Simulation summary

According to r2SCAN, V12Co3Ni (No. 47) has a plasma frequency ωp of 2.75 eV, a √⟨v_F²⟩ of 2.29 ×10⁵ m/s, an electrical resistivity times electron MFP of 16.4 ×10⁻¹⁶ Ω m², a min. plasma freq. of 2.66 eV, a largest intraband plasma frequency of 2.83 eV and a resistivity scaling figure of merit ρλ for the best axis of 15.2 ×10⁻¹⁶ Ω m². According to r2SCAN, CoAuSb2 (No. 164) has a total magnetic moment per atom of 0.15 Bohr magnetons per atom. At the r2SCAN level, SrPd2Al5 (Immm) shows a mean net atomic charge of Sr from Bader analysis of 1.36 e, a mean net atomic charge of Pd from Bader analysis of -3.47 e and a mean net atomic charge of Al from Bader analysis of 1.11 e. At the r2SCAN level, double perovskite Ba2CdWO6 shows a computed E_gap of 3.52 eV.